free-standing (010) slab of monoclinic (P21/c) HfO2 with 6 cation layers, surface loading of 2 H2O for every 26 Å² of each face
functional: one-shot HSE06 on r2SCAN+rVV10 orbitals and geometries
remark: not checked against measurements; sensitive to the arrangement of H; the k-mesh can miss a band edge
depth of the bulk conduction band minimum below the mean vacuum level of the two faces: 0.94 eV

free-standing (010) slab of monoclinic (P21/c) ZrO2 with 6 cation layers, surface loading of 2 H2O for every 27 Å² of each face
functional: one-shot HSE06 on r2SCAN+rVV10 orbitals and geometries
remark: not checked against measurements; sensitive to the arrangement of H; the k-mesh can miss a band edge
electron affinity χ referenced to the bulk CBM on the side with the higher vacuum level: 1.48 eV
E_vac − E_CBM(bulk) at the face with the lower vacuum level: 0.93 eV

unsupported 5-cation-layer Hf0.5Zr0.5O2 (101) slab cleaved from the tetragonal P42/nmc phase, 1 NH3 adsorbed on each side of the slab per 45 Å² cell, Hf and Zr on alternating planes, indexed to a 3.6 × 3.6 × 5.2 Å bulk cell
functional: r2SCAN+rVV10
remark: not checked against measurements; it may have no barrier to the lower form; sensitive to the arrangement of H; only metastable; the k-mesh can miss a band edge
electron affinity χ referenced to the bulk CBM on the side with the higher vacuum level: 1.48 eV
E_vac − E_CBM(bulk) at the face with the lower vacuum level: 1.28 eV